{"formula": "CaPdPtGa2", "sg": "I-4m2", "xc": "DFT (PBEsol)", "elastic constant C33 [GPa]": 156.2, "elastic constant C44 [GPa]": 47.07, "direction-averaged Drude plasma frequency [eV]": 4.673, "in-plane Drude plasma frequency [eV]": 4.255, "ħω_p,c [eV]": 5.413, "orientationally averaged ρλ figure of merit [10⁻¹⁶ Ω m²]": 14.08}